Computed values

| formula | symmetry | case | method | remark | workfunction [eV] |
|---|---|---|---|---|---|
| SrMgZnGe2 | I-4m2 | (100) surface, 8.8 Å film | SG4 | - | 3.25 |
| (100) orthorhombic Zr$_{2}$Co$_{2}$Sn surface | Cmmm | 5.8 Å thick film | rev-vdW-DF2 | - | 4.21 |
| (001) tetragonal W$_{2}$Mo$_{5}$ surface | I4/mmm | 11.0 Å thick film | DFT-PBEsol | - | 4.02 |
| Cr$_{4}$Ru | - | (100) surface slab, around 10 Å thick, {210} surface in the parent cubic setting | BEEF-vdW | - | 4.46 |
| (001) monoclinic Ba$_{3}$Cu$_{2}$Si$_{4}$ surface | C2/m | 8.7 Å thick film | WC | - | 3.01 |
| (010) orthorhombic Sc$_{2}$ZrCoCu$_{2}$Al$_{3}$ surface | Amm2 | 5.7 Å thick film | DFT-PBEsol | - | 3.28 |
| HfZrCS | R3m | (11-20) surface, 6.7 Å film | HISS | - | 3.48 |
| Sc$_{3}$BC$_{3}$ | - | (110) surface slab, roughly 12 angstroms thick, using the ordered phase's crystallographic axes, outermost scandium atoms replaced by magnesium | DFT-PBEsol | - | 4.42 |
| Ta4WMo5 | P4/mmm | (110) surface, 6.8 Å film | DFT-PBEsol | - | 4.74 |
| orthorhombic TiS$_{5}$ | Cmcm | ultrathin sheet, 2 monolayers | r²SCAN+D3(BJ) | doubtful | 5.24 |
| (100) orthorhombic RuWO$_{5}$ surface | Pmma | 3.8 Å thick film | mBEEF | - | 4.98 |
| (110) tetragonal Sc$_{2}$MoMn surface | P4mm | 8.5 Å thick film | r²SCAN+rVV10 | - | 3.63 |
| (101) MoSi2-type Ti$_{2}$Pd surface | I4/mmm | 8.8 Å thick film | DFT-PBEsol | - | 3.36 |
| Rh$_{4}$Pd | - | (001) surface slab, around 14 Å thick, {110} surface in the parent cubic setting, substitutional Co on the outermost Rh sites | DFT-PBEsol | - | 4.56 |
| Ru2IrCuAl2 | P4/mmm | (110) surface, 8.4 Å film | DFT-PBEsol | - | 4.84 |
| (110) tetragonal HfZr$_{2}$NbN$_{4}$ surface | P4/mmm | 11.2 Å thick film | SG4 | - | 2.30 |
| (100) monoclinic Ca$_{8}$RhAg$_{2}$ surface | C2/m | 8.7 Å thick film | DFT-r2SCAN | - | 2.79 |
| (100) orthorhombic WRuO$_{4}$ surface | Cmmm | 13.5 Å thick film | DFT-PBEsol | - | 5.64 |
| CaAg2Sn | Pmmn | (100) surface, 12.2 Å film | DFT-r2SCAN | - | 3.96 |
| Ta2WCo9 | - | (0001) film, about 12 Å thick ({111} on the underlying cubic axes) | DFT-HSE06 | - | 5.07 |
| (001) tetragonal La$_{2}$IrRhB$_{2}$N$_{2}$ surface | P-4m2 | 15.0 Å thick film | DFT-r2SCAN | - | 1.81 |
| (110) tetragonal SrY$_{4}$Rh$_{5}$ surface | P4/mmm | 7.2 Å thick film | DFT-PBEsol | - | 3.63 |
| (100) tetragonal PtNi$_{4}$Cu$_{4}$ surface | I4/mmm | 3.8 Å thick film | DFT-r2SCAN | - | 4.33 |
| Ni$_{2}$AgIn$_{2}$ | - | (0001) surface slab, ~10 Å thick, indexed on the ordered crystal's axes | optPBE-vdW | - | 4.37 |